First-principles data

At the PBEsol level, a sheet of TiNbMoS6 (remark: doubtful: the cell and its end members may not have kept one structure) shows an energy of mixing from Ti2MoS6 and Nb2MoS6 as such sheets of 12.40 meV/atom.